DFT-PBEsol gives Ta2Si3C5 (space group R3m) a density of 6.924 g/cm³, a mean distance to the nearest neighbour of 1.797 Å, a lattice constant a of 3.143 Å, a lattice constant c of 42.56 Å and a mean distance from the Ta site to its first shell of neighbours of 2.080 Å.
rev-vdW-DF2 predicts that In3AlB2N6 (space group Cm) has a density of 5.413 g/cm³, a mean distance to the nearest neighbour of 1.753 Å, a lattice constant a of 12.38 Å, a lattice constant b of 2.969 Å, a lattice constant c of 8.955 Å and a β of the conventional cell of 117.2 °.
DFT-PBEsol predicts that wurtzite CdSe (space group P63mc, No. 186) has a density of 5.624 g/cm³, a mean distance to the nearest neighbour of 2.636 Å, a lattice constant a of 4.308 Å, a lattice constant c of 7.031 Å and a mean distance from the Cd site to its 4 nearest neighbours of 2.638 Å. Measurements on CdSe (P63mc) find a density of 5.68 g/cm³ (hexagonal, class 6mm) and a = 4.3, c = 7.02 Å (hexagonal, single crystal).
DFT (LDA) gives InScN2 (space group P3m1, No. 156) a density of 5.524 g/cm³, a mean distance to the nearest neighbour of 2.089 Å, a lattice constant a of 3.561 Å, a lattice constant c of 10.28 Å and a mean distance from the Sc site to its 4 nearest neighbours of 2.080 Å.
DFT (r2SCAN) predicts that Mg3Cd2Zn3Te8 (space group Cmm2, No. 35) has a density of 4.903 g/cm³, a mean distance to the nearest neighbour of 2.724 Å, a lattice constant a of 8.964 Å, a lattice constant b of 8.966 Å, a lattice constant c of 12.77 Å and a mean distance from the Te site to its 4 nearest neighbours of 2.753 Å.
DFT-PBE gives SrFeRu2O6 (space group Fm-3m, No. 225) (remark: doubtful) a density of 6.240 g/cm³, a mean distance to the nearest neighbour of 2.105 Å, a lattice constant a of 7.775 Å and a mean distance from the Fe site to its 12 nearest neighbours of 2.749 Å.
DFT-PBE gives TlCuAl2O4 (space group P-6m2, No. 187) a density of 6.786 g/cm³, a mean distance to the nearest neighbour of 1.973 Å, a lattice constant a of 2.943 Å, a lattice constant c of 12.59 Å and a mean distance from the Tl site to its 2 nearest neighbours of 2.532 Å.
DFT-PBE predicts that CaSbBr (space group Fmmm) has a density of 4.465 g/cm³, a mean distance to the nearest neighbour of 2.939 Å, a lattice constant a of 6.947 Å, a lattice constant b of 8.993 Å, a lattice constant c of 11.51 Å and a mean distance from the Ca site to its 4 nearest neighbours of 2.976 Å.
DFT-PBEsol gives InGa2AlSe6 (space group R3, No. 146) a density of 5.686 g/cm³, a mean distance to the nearest neighbour of 2.545 Å, a lattice constant a of 6.571 Å, a lattice constant c of 17.69 Å and a mean distance from the Se site to its 4 nearest neighbours of 2.630 Å.
DFT-PBEsol gives siderite (FeCO3) (space group R-3c) (spins alternating (0001) planes) a density of 4.096 g/cm³ and a mean distance to the nearest neighbour of 1.458 Å. Measurements on FeCO3 (siderite, R-3c) find a density of 3.96 g/cm³ (specific gravity).
DFT-PBE gives GaAlSb2 (space group R3m, No. 160) a density of 4.684 g/cm³, a mean distance to the nearest neighbour of 2.694 Å, a lattice constant a of 4.403 Å, a lattice constant c of 21.55 Å and a mean distance from the Sb site to its 4 nearest neighbours of 2.696 Å.
DFT-PBEsol gives TaNiH (space group Amm2, No. 38) a density of 13.40 g/cm³, a mean distance to the nearest neighbour of 1.828 Å, a lattice constant a of 4.164 Å, a lattice constant b of 3.558 Å, a lattice constant c of 4.027 Å and a mean distance from the Ni site to its 3 nearest neighbours of 1.769 Å.
DFT-PBEsol predicts that SrMgNi4O8 (space group I-4m2, No. 119) (ferromagnetic (110) planes stacked antiferromagnetically) has a density of 4.737 g/cm³ and a mean distance to the nearest neighbour of 1.893 Å.
PBE+D3(BJ) gives Mg2Sb2Te5 (space group P-3m1, No. 164) a density of 5.962 g/cm³, a mean distance to the nearest neighbour of 2.954 Å, a lattice constant a of 4.229 Å, a lattice constant c of 16.73 Å and a mean distance from the Mg site to its 6 nearest neighbours of 2.947 Å.
DFT-PBEsol predicts that PdIn3 (space group I4/mmm, No. 139) has a density of 9.168 g/cm³, a mean distance to the nearest neighbour of 3.061 Å, a lattice constant a of 4.329 Å, a lattice constant c of 8.715 Å and a mean distance from the Pd site to its 12 nearest neighbours of 3.068 Å.
DFT-PBE predicts that Nb4WC5 (space group R-3m, No. 166) has a density of 9.215 g/cm³, a mean distance to the nearest neighbour of 2.219 Å, a lattice constant a of 3.152 Å, a lattice constant c of 38.69 Å and a mean distance from the Nb site to its 6 nearest neighbours of 2.239 Å.